Computed values

We ran r2SCAN+U+rVV10 on rhombohedral ZnMn3O7·3H2O [R-3] and found that its quadrupole coupling size (Mn) is 14.1 MHz and its highest NQR line (Mn) is 3.93 MHz.

When orthorhombic Rb3CoNO3Cl4 [Pnma] is calculated with r2SCAN+U, the quadrupole coupling size (N) is 0.050 MHz and the highest NQR line (N) is 0.041 MHz.

When Rb2Ca2UO6 [C2/m] is calculated with r2SCAN meta-GGA, the quadrupole coupling size (Ca) is 3.39 MHz, the highest NQR line (Ca) is 0.726 MHz, the field gradient Vzz (U) is 44.1 ×10²¹ V/m² and the field gradient's asymmetry (U) is 0.24.

We ran r2SCAN meta-GGA on monoclinic ZnMgBa [C2/m] and found that its quadrupole coupling size (Mg) is 5.04 MHz, its highest NQR line (Mg) is 1.45 MHz, its field gradient Vzz (Zn) is 5.13 ×10²¹ V/m², its field gradient's asymmetry (Zn) is 0.97, its quadrupole coupling size (Zn) is 15.1 MHz and its highest NQR line (Zn) is 4.03 MHz.

When hexagonal SnCuHf [P63mc] is calculated with r2SCAN meta-GGA, the quadrupole coupling size (Cu) is 2.88 MHz, the highest NQR line (Cu) is 1.44 MHz, the field gradient Vzz (Sn) is 3.76 ×10²¹ V/m² and the field gradient's asymmetry (Sn) is 0.00.

We ran r2SCAN meta-GGA on orthorhombic RuCa2P4 [Pbca] and found that its quadrupole coupling size (Ru) is 134 MHz and its highest NQR line (Ru) is 40.0 MHz.

We ran r2SCAN meta-GGA on tetragonal In2MgSc2 [P4/mbm] and found that its quadrupole coupling size (Mg) is 3.86 MHz, its highest NQR line (Mg) is 1.16 MHz, its field gradient Vzz (In) is -5.62 ×10²¹ V/m², its field gradient's asymmetry (In) is 0.55, its quadrupole coupling size (In) is 105 MHz and its highest NQR line (In) is 17.0 MHz.

When orthorhombic HfCu2Ge [Cmcm] is calculated with r2SCAN meta-GGA, the quadrupole coupling size (Hf) is 429 MHz, the highest NQR line (Hf) is 87.3 MHz, the field gradient Vzz (Ge) is 9.41 ×10²¹ V/m², the field gradient's asymmetry (Ge) is 0.49, the quadrupole coupling size (Ge) is 44.6 MHz and the highest NQR line (Ge) is 7.29 MHz.